Compound & System & Functional & Remark & Result \\
\hline
amorphous ternary oxide containing gallium and zinc in a mole ratio of 1 to 1 & H atom (neighbours Zn at 1.76 Å (which has 4 O); nearest O at 2.22 and 2.44 Å) with the most spin in its sphere at interstitial H (charge 0; as H on metal; nearest metals Zn at 1.8 Å, Ga at 2.6 Å, Ga at 2.7 Å, Ga at 2.8 Å and Ga at 2.9 Å) & HSE06 on r2SCAN geometries & a learned potential made the glass; this form is never the stable one in HSE06 & net s spin on the atom (in its PAW sphere) 0.299 electrons \\
low-density non-crystalline InGaZnO₄ (mass density 4.75 g/cm³) & O atom (neighbours Zn at 1.89 Å (which has 3 O), In at 2.10 Å (4 O), In at 2.13 Å (5 O); 2.67 Å from the defect) at an O vacancy holding two H (charge +1; as H2; the missing O was bonded to 2 In, 1 Ga and 1 Zn; nearest metals Zn at 2.2 Å, Ga at 2.3 Å, In at 2.6 Å, In at 2.6 Å and Ga at 3.2 Å) & LAK on r2SCAN geometries & a learned potential made the glass; this form is never the stable one in HSE06 & net s spin on the atom (in its PAW sphere) 0.007 electrons; net p spin on the atom (in its PAW sphere) 0.058 electrons \\
amorphous In-Ga-Zn oxide (In:Ga:Zn = 2:1:2) & H atom (neighbours Zn at 1.79 Å (which has 3 O), In at 1.96 Å (4 O), In at 2.42 Å (5 O); nearest O at 2.84 and 2.85 Å) at an O vacancy holding two H (charge +1; as two H on metals; the missing O was bonded to 3 In and 1 Zn; nearest metals In at 2.0 Å, Zn at 2.1 Å, In at 2.3 Å, In at 2.5 Å and Zn at 3.6 Å) & LAK on r2SCAN geometries & a learned potential made the glass; the structure isn't a minimum in HSE06; this form is never the stable one in HSE06 & net s spin on the atom (in its PAW sphere) 0.020 electrons \\
amorphous In-Ga-Zn oxide (In:Ga:Zn = 10:1:1) & O atom (neighbours In at 2.08 Å (which has 3 O), In at 2.16 Å (5 O), In at 2.18 Å (5 O), In at 2.60 Å (6 O); 2.26 Å from the defect) at an O vacancy (charge +1; the missing O was bonded to 3 In; nearest metals In at 1.7 Å, In at 2.1 Å, In at 2.7 Å, In at 3.0 Å and In at 3.5 Å) & LAK on r2SCAN geometries & a learned potential made the glass; the structure isn't a minimum in HSE06; this form is never the stable one in HSE06 & net s spin on the atom (in its PAW sphere) 0.005 electrons; net p spin on the atom (in its PAW sphere) 0.083 electrons \\